DFT results

Q: What does LDA on r²SCAN+rVV10 geometries give for Al(Zr) substitutional point defect at the 180° domain wall with (010) wall plane in FE orthorhombic Pca2_1 ZrO$_{2}$ (tetragonal mode in phase across the wall, in-register polar layers, -1 charge state, defect position (0, 0, 0) in nonpolar parent cell units, one defect every 54 Å² of wall, non-crossing wall motion (O within its cation tetrahedron)) (remark: not checked against measurements; the wall slides freely from some places; uncorrected for its images' field, which can attract the wall; may be far too low, as this method favours a form midway through the step)?
A: The activation energy for the domain wall to step through the defect (easier direction) is 0.090 eV and the energy barrier for the DW to step through the point defect, hard direction of motion is 0.234 eV.

Task: estimate the rev-vdW-DF2 result for the reaction Ti(N(CH3)2)2(NH)Cl2* + H* → Ti(N(CH3)2)2(NH)Cl* + HCl* on N/Ti-terminated TiN(100) (remark: this method missed its lab check; the path's real top is probably higher; only an estimate, as no saddle converged; a reactant or product has no intact minimum).
Answer: E$_{TS}$ − E$_{IS}$, with the reactants adsorbed separately as the initial state 2.04 eV

Task: estimate the DFT-PBEsol result for diffusion of the pair of substitutional Zn and a vacancy on Si sites in bulk C54 TiSi2 (remark: not checked against measurements).
Answer: migration activation energy 0.92 eV

Q: What does transition-state theory with Eckart tunneling on r²SCAN-D4//ωB97X-D3(BJ) give for the homogeneous gas-phase addition reaction Mo((CH$_{3}$)$_{3}$CN)2(N(CH$_{3}$)$_{2}$)2 + CH$_{3}$OH → Mo((CH$_{3}$)$_{3}$CNH)((CH$_{3}$)$_{3}$CN)(N(CH$_{3}$)$_{2}$)2(CH$_{3}$O) (remark: not checked against measurements; may be far slower at low pressure)?
A: The log10(k$_{∞}$/cm³ molecule⁻¹ s⁻¹) at 100 °C is -20.4, the log10(k$_{∞}$/cm³ molecule⁻¹ s⁻¹) at 200 °C is -19.5, the log10(k$_{∞}$/cm³ molecule⁻¹ s⁻¹) at 300 °C is -18.8 and the log10(k$_{∞}$/cm³ molecule⁻¹ s⁻¹) at 400 °C is -18.3.